Computed values

1. InGaZnO₄ [P2/m], substitutional niobium on the gallium site (NbGa), Ga and Zn ordered in rows, charge +2: r2SCAN meta-GGA (remark: such values missed their lab check) initial-state O 1s core-level binding energy shift relative to the pristine crystal for an atom 1.8 Å from the defect center 1.61 eV, initial-state O 1s ΔBE referenced to the defect-free host (1 atom, distance to defect center 1.9 Å, algebraic minimum over 2 nonequivalent sites at that distance) 1.29 eV, initial-state O 1s core-level binding energy shift relative to the pristine crystal, averaged over 2 atoms at 1.9 Å from the defect center (higher value of 2 inequivalent site types at that distance) 1.54 eV, initial-state O 1s core-level binding energy shift relative to the pristine crystal for an atom 2.2 Å from the defect center 1.30 eV
2. monoclinic HfO₂ [P2₁/c], substitutional mercury on the hafnium site (HgHf), charge -2: r2SCAN meta-GGA (remark: such values missed their lab check) initial-state O 1s ΔBE referenced to the defect-free host (1 atom, distance to defect center 2.2 Å, algebraic minimum over 2 nonequivalent sites at that distance) -0.76 eV, initial-state O 1s core-level binding energy shift relative to the pristine crystal for an atom 2.2 Å from the defect center (higher value of 2 inequivalent site types at that distance) -0.66 eV, initial-state O 1s core-level binding energy shift relative to the pristine crystal for an atom 2.3 Å from the defect center -0.56 eV, initial-state O 1s ΔBE referenced to the defect-free host (1 atom, distance to defect center 2.4 Å, algebraic minimum over 2 nonequivalent sites at that distance) -0.81 eV, initial-state O 1s core-level binding energy shift relative to the pristine crystal for an atom 2.4 Å from the defect center (higher value of 2 inequivalent site types at that distance) -0.61 eV, initial-state O 1s ΔBE referenced to the defect-free host (1 atom, distance to defect center 2.5 Å, algebraic minimum over 2 nonequivalent sites at that distance) -0.84 eV
3. monoclinic ZrO₂ [P2₁/c], chlorine–hydrogen defect pair (Cl(O)–Hᵢ), charge 0, on the O site with 3 Zr at 2.05 to 2.16 Å: r2SCAN meta-GGA (remark: such values missed their lab check) initial-state O 1s core-level binding energy shift relative to the pristine crystal for an atom 2.4 Å from the defect center -0.03 eV, O 1s binding-energy shift from the defect-free crystal in the initial-state approximation (average of 2 atoms 2.7 Å from the defect center) 0.10 eV, initial-state O 1s ΔBE referenced to the defect-free host (1 atom, distance to defect center 3.0 Å, algebraic minimum over 2 nonequivalent sites at that distance) -0.23 eV, initial-state O 1s core-level binding energy shift relative to the pristine crystal for an atom 3.0 Å from the defect center (higher value of 2 inequivalent site types at that distance) -0.04 eV, initial-state O 1s core-level binding energy shift relative to the pristine crystal for an atom 3.1 Å from the defect center -0.11 eV, initial-state O 1s core-level binding energy shift relative to the pristine crystal for an atom 3.2 Å from the defect center -0.16 eV